First-principles data

r2SCAN+rVV10 gives the (100) CoNbTe2 surface (P2_1/c, no. 14) a surface energy γ of 0.20 J m-2.
DFT (r2SCAN) gives the (20-1) surface of NaOsSiO5 (C2/c) a surface energy γ of 1.46 J m-2.
DFT (r2SCAN) gives the (010) surface of CuBe4Zn3P5 (Imm2) a surface energy γ of 0.70 J m-2.
DFT (r2SCAN) gives the (010) MnFeSi2 surface (P2_1, no. 4) a surface energy γ of 1.88 J m-2.
DFT (r2SCAN) predicts that the (111) Ti2ON2 surface (P1, no. 1) has a surface energy γ of 1.20 J m-2.
DFT (r2SCAN) predicts that the (110) Sr5Ti3Si16N28 surface (P-43m, no. 215) has a surface energy γ of 1.54 J m-2.
DFT (r2SCAN) gives the (10-14) Ba6Ni3ScHfOsO18 surface (R3m, no. 160) a surface energy γ of 1.00 J m-2.
DFT (r2SCAN) predicts that the (10-12) Ta3CN surface (P3m1, no. 156) has a surface energy γ of 2.41 J m-2.
DFT (PBEsol) gives the (01-13) TiTaB2N surface (P3m1, no. 156) a surface energy γ of 3.29 J m-2.
r2SCAN+U gives the (120) NiFe2O4 surface (Imma, no. 74) a surface energy γ of 1.29 J m-2.
DFT (PBEsol) predicts that the (001) CrPt surface (P4/mmm, no. 123) has a surface energy γ of 1.82 J m-2.
r2SCAN+rVV10 gives the (101) Cs2SrCdI6 surface (P2_1/c, no. 14) a surface energy γ of 0.25 J m-2.